an In dangling bond (backed by two P and one O) with added H near the interface of Al2O3 on In-terminated InP(001), 0.3 Å into the InP from interface 2, the lower cation-terminated (001) face of InP against Al2O3 by r2SCAN (remark: one site in one model; this method missed its lab check) => length of the In-H bond, charge 0 1.748 angstrom, indium–hydrogen harmonic stretching wavenumber, charge state 0 1695 cm^-1, fundamental In-H stretch frequency (anharmonic), charge state 0 1643 cm^-1, harmonic In–D stretching frequency, charge state 0 1204 cm^-1, anharmonic In–D stretching-mode wavenumber (q = 0) 1178 cm^-1